Calculated properties

Task: estimate the LAK on r2SCAN geometries result for a Ga atom (neighbours O at 1.88, 1.95 and 1.98 Å; nearest metal Ga at 3.16 Å; 1.7 Å from the defect) with the most spin in its sphere at an O vacancy holding one H (charge 0; as H on metal; the missing O was bonded to 3 Ga; nearest metals Ga at 1.7 Å, Ga at 2.5 Å, Ga at 2.7 Å, Ga at 3.2 Å and Ga at 3.7 Å) in amorphous Ga2O3 (remark: not checked against measurements; a learned potential made the glass; the isotropic part lacks core polarization; this form is never the stable one in HSE06).
Answer: isotropic ⁶⁹Ga hyperfine coupling 4979 MHz, principal ⁶⁹Ga hyperfine value (smallest in size) 4899 MHz, principal ⁶⁹Ga hyperfine value (middle in size) 4899 MHz and principal ⁶⁹Ga hyperfine value (largest in size) 5138 MHz

Task: estimate the r²SCAN result for a Ga atom (neighbours O at 1.88, 1.88 and 1.91 Å; H at 2.15 Å; nearest metal Zn at 2.86 Å; 1.57 Å from the defect) with the most spin in its sphere at an O vacancy holding one H (charge 0; as H on metal; the missing O was bonded to 1 Ga and 2 Zn; nearest metals Ga at 1.6 Å, Zn at 1.9 Å, Zn at 1.9 Å, Zn at 2.9 Å and Ga at 3.2 Å) in amorphous GaZnO_x (Ga/Zn = 1/5) (remark: not checked against measurements; a learned potential made the glass; it may ionize in a larger cell; this method's Ga and In couplings were 30 to 70% too small in two measured radicals; the isotropic part lacks core polarization; this form is never the stable one in HSE06).
Answer: isotropic ⁶⁹Ga hyperfine coupling 1742 MHz, principal ⁶⁹Ga hyperfine value (smallest in size) 1692 MHz, principal ⁶⁹Ga hyperfine value (middle in size) 1695 MHz and principal ⁶⁹Ga hyperfine value (largest in size) 1837 MHz